{"compound": "bare Ru(0001) surface", "system": "reaction Ru(acac)2(CO)2 → Ru(acac)2(CO)* + CO* (Ru(acac)2(CO)2 = bis(acetylacetonato)dicarbonylruthenium) at a full inhibitor layer of acetic acid (bound by AcOH → C2H3O2* + ½ H2; 7.6 per nm²), less one molecule per cell,, 1.57 nm² cell", "method": "r2SCAN+rVV10", "remark": "not checked against measurements; the inhibitors move aside, over an unknown barrier", "reaction energy (from the separated reactants to the adsorbed products) [eV]": 0.71}
{"compound": "amorphous HfO2 surface bearing 6.7 OH groups per nm²", "system": "reaction HfCl4 → HfCl3* + Cl* at a full inhibitor layer of 1,3-dimethylimidazol-2-ylidene (bound by IMe + H* → C5H9N2*; 0.8 per nm²), 1.19 nm² cell", "method": "HSE06-D3(BJ)//r2SCAN+rVV10", "remark": "not checked against measurements; in the adsorbed product the ligand only bridges to the surface; one patch of a glass that a learned potential made", "reaction energy (from the separated reactants to the adsorbed products) [eV]": -3.23}
{"compound": "bare W(110) surface", "system": "reaction [C3H4F3S]* + HfCl4 → Cl* + [C3H4F3S]HfCl3 at a full inhibitor layer of CF3C2H4SH (bound by CF3C2H4SH → C3H4SF3* + ½ H2; 6.1 per nm²), less one molecule per cell,, 1.48 nm² cell", "method": "rev-vdW-DF2//r2SCAN+rVV10", "remark": "not checked against measurements; the reference layer relaxed to a lower form", "reaction energy (from the separated reactants to the adsorbed products) [eV]": 0.44, "reaction energy (from the separated reactants to the separated products) [eV]": 1.21}
{"compound": "native oxide of molybdenum, modeled as amorphous MoO3 with 4.1 OH per nm²", "system": "reaction C4H12NSi* + H2 → C4H13NSi + H* at a full inhibitor layer of bis(dimethylamino)dimethylsilane (bound by SiMe2(NMe2)2 + H* → SiC4H12N* + C2H7N; 2.0 per nm²), 1.46 nm² cell", "method": "optB88-vdW//r2SCAN+rVV10", "remark": "r2SCAN+rVV10 missed its lab check on layers' densities and losses; one patch of a glass that a learned potential made", "reaction energy (from the separated reactants to the separated products) [eV]": 2.00}
{"compound": "Si(100)-(2×1), with one H on each dimer atom, carrying the product of Mo(cht)(CO)3 → Mo(cht)(CO)2* + CO", "system": "reaction Mo(cht)(CO)2* + H2 → Mo(cht)(CO)(H2)* + CO, 1.18 nm² cell", "method": "optB88-vdW//r2SCAN+rVV10", "remark": "not checked against measurements", "reaction energy (from the separated reactants to the adsorbed products) [eV]": 1.19, "reaction energy (from the separated reactants to the separated products) [eV]": 1.41, "desorption energy of the gaseous product [eV]": 0.22}
{"compound": "non-crystalline Ta2O5 (OH coverage 4.7 nm⁻²) carrying the Mo(cht)(CO)2* fragment of Mo(cht)(CO)3 → Mo(cht)(CO)2* + CO", "system": "reaction Mo(cht)(CO)2* + H2 → Mo(cht)(CO)(H2)* + CO, 1.27 nm² cell", "method": "HSE06-D3(BJ)//r2SCAN+rVV10", "remark": "not checked against measurements; one patch of a glass that a learned potential made; the slab has a lower form", "reaction energy (from the separated reactants to the adsorbed products) [eV]": 0.85, "reaction energy (from the separated reactants to the separated products) [eV]": 1.32, "desorption energy of the gaseous product [eV]": 0.47}
{"compound": "amorphous SiO2 surface bearing 4.1 OH groups per nm²", "system": "reaction O-H* + RuO4 → O-RuO3(OH)* at a full inhibitor layer of (dimethylamino)dimethyl(octyl)silane (bound by SiMe2(nOct)(NMe2) + H* → SiC10H23* + C2H7N; 2.8 per nm²), 1.45 nm² cell", "method": "optB88-vdW//r2SCAN+rVV10", "remark": "not checked against measurements; one patch of a glass that a learned potential made; the slab has a lower form", "reaction energy (from the separated reactants to the adsorbed products) [eV]": 1.18}
{"compound": "amorphous Al2O3 surface bearing 7.2 OH groups per nm²", "system": "reaction O-[C4H11Si]* + MoO2Cl2 → O-MoOCl2(O[C4H11Si])* at a full inhibitor layer of butylsilane (bound by SiH3(nBu) + H* → SiC4H11* + H2; 2.7 per nm²), 1.11 nm² cell", "method": "HSE06-D3(BJ)//r2SCAN+rVV10", "remark": "not checked against measurements; one patch of a glass that a learned potential made; the slab has a lower form", "reaction energy (from the separated reactants to the adsorbed products) [eV]": -1.21}
{"compound": "bare Mo(110) surface", "system": "reaction MoO2Cl2 → MoOCl2* + O* at a full inhibitor layer of CF3C2H4SH (bound by CF3C2H4SH → C3H4SF3* + ½ H2; 5.9 per nm²), less one molecule per cell,, 1.54 nm² cell", "method": "optB88-vdW//r2SCAN+rVV10", "remark": "not checked against measurements; other bonds change too; the inhibitors move aside, over an unknown barrier; the reference layer relaxed to a lower form", "reaction energy (from the separated reactants to the adsorbed products) [eV]": -3.10}
{"compound": "wurtzite CoO(0001) with 5.7 bridging OH per nm² (a model of native cobalt oxide)", "system": "reaction C6H11O* + H* → C6H12O at a full inhibitor layer of 3-hexyne (bound by hexyne + H* → C6H11*; 2.8 per nm²), 1.40 nm² cell", "method": "r2SCAN+rVV10", "remark": "this method missed its lab check on layers' densities and losses", "reaction energy (to the adsorbed products) [eV]": 1.53, "reaction energy (to the separated products) [eV]": 2.51, "desorption energy of the gaseous product [eV]": 0.98}
{"compound": "non-crystalline Si3N4 with 4.3 surface NH2 and 4.3 surface NH per square nanometer", "system": "reaction NH2* + ethanedithiol → C2H5S2* + NH3 (ethanedithiol = 1,2-ethanedithiol), 1.16 nm² cell", "method": "r2SCAN+rVV10", "remark": "not checked against measurements; its edge-sharing tetrahedra may be unusually reactive; one patch of a glass that a learned potential made; the slab has a lower form", "reaction energy (from the separated reactants to the adsorbed products) [eV]": -0.72, "desorption energy of the gaseous product [eV]": 0.52}
{"compound": "amorphous WO3 with 4.1 OH per nm² (a model of tungsten's native oxide)", "system": "reaction Mo(PhEt)2 → Mo(PhEt)* + PhEt (Mo(PhEt)2 = bis(ethylbenzene)molybdenum), 1.46 nm² cell", "method": "HSE06-D3(BJ)//r2SCAN+rVV10", "remark": "not checked against measurements; its electronic state is in doubt; one patch of a glass that a learned potential made", "reaction energy (from the separated reactants to the separated products) [eV]": -0.82}
{"compound": "clean c-TaN(100), distorted", "system": "reaction Hf(OiPr)4 → C12H27HfO4* + H* (by C-H scission, with the H going to the surface's N; Hf(OiPr)4 = tetraisopropoxohafnium), 1.54 nm² cell", "method": "optB88-vdW//r2SCAN+rVV10", "remark": "not checked against measurements; a structure isn't fully relaxed; its electronic state is in doubt; the ideal slab's distortion is peculiar to this cell", "reaction energy (from the separated reactants to the adsorbed products) [eV]": -3.58}
{"compound": "bare Co(0001) surface", "system": "reaction CoCp(CO)2 → Co(C5H5)(CO)* + CO* (CoCp(CO)2 = dicarbonyl(cyclopentadienyl)cobalt) at a full inhibitor layer of aniline (bound by aniline → C6H6N* + ½ H2; 2.0 per nm²), less one molecule per cell,, 1.47 nm² cell", "method": "optB88-vdW//r2SCAN+rVV10", "remark": "not checked against measurements", "reaction energy (from the separated reactants to the adsorbed products) [eV]": -3.29}
{"compound": "bare TiC(100) surface", "system": "reaction Ru(tmm)(CO)3 → Ru(tmm)(CO)2* + CO* (Ru(tmm)(CO)3 = tricarbonyl(trimethylenemethane)ruthenium) at a full inhibitor layer of butanethiol (bound by BuSH → C4H9S* + H*; 2.5 per nm²), 1.21 nm² cell", "method": "r2SCAN+rVV10", "remark": "not checked against measurements", "reaction energy (from the separated reactants to the adsorbed products) [eV]": -0.53}
{"compound": "H-terminated Si0.5Ge0.5(100)-(2×1) (one H per dimer atom)", "system": "reaction Si-H* + SiCl4 → Si-Cl* + SiHCl3, 1.22 nm² cell", "method": "ωB97M-V//r2SCAN+rVV10", "remark": "not checked against measurements; one random arrangement of the alloy", "reaction energy (from the separated reactants to the adsorbed products) [eV]": -0.49, "reaction energy (from the separated reactants to the separated products) [eV]": -0.10, "desorption energy of the gaseous product [eV]": 0.39}
{"compound": "bare CoSi2(111) slab with a Si-Co-Si top trilayer", "system": "reaction [C6H6N]* + Ru(tmm)(CO)3 → [C6H6N]Ru(tmm)(CO)2* + CO (Ru(tmm)(CO)3 = tricarbonyl(trimethylenemethane)ruthenium) at a full inhibitor layer of aniline (bound by aniline → C6H6N* + H*; 3.6 per nm²), less one molecule per cell,, 1.10 nm² cell", "method": "optB88-vdW//r2SCAN+rVV10", "remark": "not checked against measurements", "reaction energy (from the separated reactants to the adsorbed products) [eV]": -0.33, "reaction energy (from the separated reactants to the separated products) [eV]": 1.12}
{"compound": "hydroxylated hexagonal La2O3(0001) (10.0 OH/nm²)", "system": "reaction [C4H9S]* + MoO2Cl2 → Cl* + [C4H9S]MoO2Cl at a full inhibitor layer of butanethiol (bound by BuSH + OH* → C4H9S* + H2O; 5.8 per nm²), less one molecule per cell,, 1.20 nm² cell", "method": "optB88-vdW//r2SCAN+rVV10", "remark": "not checked against measurements; other bonds change too; the slab has a lower form; the surface has many forms, and lower ones may exist", "reaction energy (from the separated reactants to the separated products) [eV]": -0.08}
{"compound": "hydroxylated m-ZrO2(-111) surface (4.5 bridging OH/nm²)", "system": "reaction Ru(C6H6)(chd) → Ru(C6H6)* + chd (Ru(C6H6)(chd) = (benzene)(1,3-cyclohexadiene)ruthenium), 1.33 nm² cell", "method": "ωB97M-V//r2SCAN+rVV10", "remark": "not checked against measurements", "reaction energy (from the separated reactants to the adsorbed products) [eV]": 0.35, "reaction energy (from the separated reactants to the separated products) [eV]": 1.11, "reaction energy (from the separated reactants to the separated products, with the surface annealed) [eV]": 0.83, "desorption energy of the gaseous product [eV]": 0.77}
{"compound": "amorphous-like RuO2 layer on Ru(0001) with 3.8 surface OH per nm² (modelling Ru's native oxide)", "system": "reaction MoO2Br2 → MoO2Br* + Br*, 1.57 nm² cell", "method": "r2SCAN+rVV10", "remark": "not checked against measurements; one patch of a glass that a learned potential made", "reaction energy (from the separated reactants to the adsorbed products) [eV]": -1.37}
{"compound": "bare Pt(111) surface", "system": "reaction Hf(NMe2)4 → C8H23HfN4* + H* (by C-H scission; Hf(NMe2)4 = tetrakis(dimethylamido)hafnium) at a full inhibitor layer of butanal (bound by butanal → C4H7O* + ½ H2; 5.4 per nm²), 1.67 nm² cell", "method": "optB88-vdW//r2SCAN+rVV10", "remark": "not checked against measurements; a product has no bond to the surface, and might desorb; the inhibitors move aside, over an unknown barrier; the reference layer relaxed to a lower form", "reaction energy (from the separated reactants to the adsorbed products) [eV]": 0.57}
{"compound": "bare TiN(100) surface", "system": "reaction C2H5S* + H2 → EtSH + H* at a full inhibitor layer of ethanethiol (bound by EtSH → C2H5S* + ½ H2; 5.0 per nm²), 1.78 nm² cell", "method": "r2SCAN+rVV10", "remark": "this method missed its lab check on layers' densities and losses", "reaction energy (from the separated reactants to the separated products) [eV]": 1.62}
{"compound": "clean NiSi(010) (Pnma setting, b the shortest axis)", "system": "reaction MoO2Cl2 → MoOCl2* + O* at a full inhibitor layer of butanethiol (bound by BuSH → C4H9S* + H*; 4.4 per nm²), 1.13 nm² cell", "method": "r2SCAN+rVV10", "remark": "not checked against measurements; other bonds change too; the slab has a lower form", "reaction energy (from the separated reactants to the adsorbed products) [eV]": -1.27}